Computed values

* P-4m2 phase of GaAlAs2 in which silicon substitutes for 12.5% of the aluminum atoms (1.4×10²¹ dopants per cm³), atomically ordered alloy, neutral dopants on a regular lattice, r2SCAN cell of the dopant-free crystal, SOC off: LAK on r²SCAN geometries (remark: the same calculation in HSE06 missed its lab check; the sampled k-points may miss some valleys) E_F relative to the VB edge 2.226 eV, blue shift of the absorption edge 0.292 eV, m*_opt (electrons) 0.395 mₑ, bare plasma frequency ω_p 2.19 eV
* amorphous In-Zn oxide (In:Zn = 1:1), In atom (with a share of the trapped electrons; neighbours O at 2.19, 2.23, 2.25, 2.36 and 2.62 Å; nearest metal Zn at 2.95 Å; 1.92 Å from the defect) at an O vacancy (charge 0; the missing O was bonded to 1 In and 3 Zn; nearest metals In at 1.9 Å, Zn at 2.0 Å, Zn at 2.3 Å, Zn at 2.4 Å and In at 2.9 Å): r²SCAN ΔSCF (remark: not checked against measurements; a learned potential made the glass; it may ionize in a larger cell) In 3d core-level binding energy shift relative to the In average in the defect-free film -0.51 eV
* CH2CCH(CH2)O(ads) → CH2CH(O)CCH(ads) + H(ads) on the Ir(100) surface: r²SCAN+rVV10//rev-vdW-DF2 (remark: the same calculation in rev-vdW-DF2 missed its lab check) energy barrier for the surface reaction from the adsorbed initial state 0.22 eV
* a-SiO2 slab with a surface OH concentration of 4.1 per nm², reaction O-H* + Si2Cl6 → O-SiCl3* + SiHCl3 (first ligand exchange; SiCl3 = trichlorosilyl), simulation box cross-sectional area: 1.45 nm2: HSE06-D3(BJ)//r²SCAN+rVV10 with a CCSD(T) cluster correction (remark: not checked against measurements; one patch of a glass that a learned potential made) energy of adsorption of the unreacted species (exothermic taken as negative) -0.88 eV, reaction energy with reactants and products at infinite separation -1.63 eV, ΔE_rxn from separated reactants to products still adsorbed on the surface -2.37 eV, gaseous product desorption energy 0.75 eV
* clean Si(001)-(2×1) capped with a single atomic layer of Ge, reaction Al (second layer) + Ge (top layer) → Al (top layer) + Ge (second layer) (direct exchange between the top two layers; the two bonded atoms swap places directly, with no adatom or vacancy to help), slab model with a 2.36 nm² lateral cell: HSE06-D3(BJ)//r²SCAN+rVV10 (remark: not checked against measurements; its electronic state is in doubt; the reference surface relaxed to a lower form) barrier height 1.27 eV
* interstitial Sb atom in sp²-bonded a-BN, ensemble mean over amorphous models, lowest-energy site in each: DD-PBE0 on r²SCAN geometries (remark: not checked against measurements; the glass is a bond-switching model; the guest binds to a flaw of the glass in some cells; an electronic state is unsure) (0/−1) charge transition level above the VBM 2.72 eV
* H-passivated 2×1 Ge(100) surface with each dimer atom capped by a single H, recoil ejection of GeH from the surface, center-of-mass impulse on GeH along the outward normal, with its Ge atom 1.45 Å below the highest atom and 3 Ge-Ge bonds to the substrate, cell area 1.28 nm², T = 0 K: DFT-r2SCAN mean Ge-Ge bond length between it and the surface before the kick 2.47 Å, Ge-H bond length within the group before the kick 1.55 Å, pre-recoil total Bader charge of the fragment 0.00 e
* amorphous In-Ga-Zn-O (In:Ga:Zn = 1:3:2), O atom (of a hydroxyl; neighbours Ga at 2.01 Å (which has 5 O), Zn at 2.14 Å (4 O), In at 2.33 Å (6 O); H at 0.985 Å; 0.98 Å from the defect) at interstitial H (charge +1; as a hydroxyl; nearest metals Ga at 2.5 Å, Zn at 2.7 Å, In at 2.8 Å, Ga at 3.4 Å and Ga at 3.4 Å): r²SCAN with a full core hole (remark: such values missed their lab check; a learned potential made the glass) ΔE_onset (O K-edge XAS, relative to the same atom without the defect) 1.70 eV, O K-edge XAS centroid shift vs. the same atom in the defect-free structure 0.66 eV